Within HSE06+rVV10 on r2SCAN+rVV10 geometries, one Na atom on a free-standing 1H-MoS2 monolayer with an S tetravacancy, two adjacent sites vacant in both the top and bottom faces (remark: not checked against measurements) is found to have a barrier to pass through the sheet from where it lands of 3.53 eV.
a single K atom on free-standing graphene with a double vacancy in its 555-777 reconstruction was studied in rev-vdW-DF2 on r2SCAN+rVV10 geometries (remark: not checked against measurements), where its barrier to pass through the sheet from where it lands equals 11.89 eV.
single strontium adatom on suspended monolayer NbS2 (1H polytype) without defects was studied in rev-vdW-DF2 (remark: not checked against measurements), where its barrier to pass through the sheet from where it lands equals 6.13 eV.
one Ni atom on free-standing monolayer 1T-PtSe2 with one Se vacancy in the upper face was studied in RPBE on r2SCAN+rVV10 geometries (remark: not checked against measurements), where its barrier to pass through the sheet from where it lands (from above) equals 1.37 eV.
Within HSE06+rVV10 on r2SCAN+rVV10 geometries, Zr adatom on free-standing graphene with a H-passivated six-atom pore (one ring missing), one H on each of the 6 rim atoms (remark: not checked against measurements) is found to have a barrier to pass through the sheet from where it lands of 0.96 eV.
Within rev-vdW-DF2 on r2SCAN+rVV10 geometries, Al adatom on free-standing 1H-phase MoS2 monolayer under 2% biaxial tension with a top-face and a bottom-face S vacancy placed as close as possible (remark: not checked against measurements; a trap on the path costs more to leave) is found to have a barrier to pass through the sheet from where it lands of 1.75 eV.
one Co atom on free-standing monolayer h-BN with a single N vacancy was studied in r2SCAN+rVV10 (remark: not checked against measurements; leaving the opening costs more), where its barrier to pass through the sheet from where it lands (from above) equals 3.16 eV and its barrier to pass through the sheet from where it lands (from below) equals 3.16 eV.
Within r2SCAN+rVV10, individual Ti atom on a free-standing 1H-MoSe2 membrane with a single-atom Mo vacancy (remark: not checked against measurements; the atom falls into the opening, which then holds it; leaving the opening costs more) is found to have a barrier to pass through the sheet from where it lands of 0.00 eV.
Within RPBE on r2SCAN+rVV10 geometries, Mn/1H-MoSe2 free-standing monolayer with one Se2 double vacancy, both Se atoms of a column removed (one Mn atom) (remark: not checked against measurements; the top is a crossing of two electronic states; assumes that the spin changes freely) is found to have a barrier to pass through the sheet from where it lands of 2.06 eV.
Within r2SCAN+rVV10, 1T-ZrS2 monolayer, free-standing, with adjacent upper-face and lower-face S vacancies at minimum separation and one Mo atom (remark: not checked against measurements; may not be converged; the empty opening is metastable; a trap on the path costs more to leave; assumes that the spin changes freely) is found to have a barrier to pass through the sheet from where it lands of 1.23 eV.
Within HSE06+rVV10 on r2SCAN+rVV10 geometries, one Ta adatom on free-standing monolayer 1H-MoS2 with a 21.8° pentagon-heptagon tilt boundary containing Mo-Mo bonds (remark: not checked against measurements; leaving the opening costs more) is found to have a barrier to pass through the sheet from where it lands of 0.81 eV and a barrier to pass through the sheet from its deepest site of 1.24 eV.
single indium adatom on suspended monolayer MoS2 (1H polytype) without defects was studied in r2SCAN+rVV10 (remark: not checked against measurements), where its barrier to pass through the sheet from where it lands equals 6.87 eV.
one Au atom on free-standing graphene with a single C vacancy under 4% biaxial tensile strain was studied in rev-vdW-DF2 on r2SCAN+rVV10 geometries (remark: not checked against measurements; leaving the opening costs more), where its barrier to pass through the sheet from where it lands equals 1.35 eV.
Within RPBE on r2SCAN+rVV10 geometries, Ir (single atom) / free-standing 1L h-BN with divacancy (remark: not checked against measurements; leaving the opening costs more) is found to have a barrier to pass through the sheet from where it lands of 0.81 eV.
Within RPBE on rev-vdW-DF2 geometries, W/1H-NbS2 free-standing monolayer with one S2 double vacancy, both S atoms of a column removed (one W atom) (remark: not checked against measurements) is found to have a barrier to pass through the sheet from where it lands of 2.15 eV.
one Bi atom on a free-standing 1H-WSe2 monolayer with an Se tetravacancy, two adjacent sites vacant in both the top and bottom faces was studied in rev-vdW-DF2 on r2SCAN+rVV10 geometries (remark: not checked against measurements; leaving the opening costs more), where its barrier to pass through the sheet from where it lands equals 2.43 eV.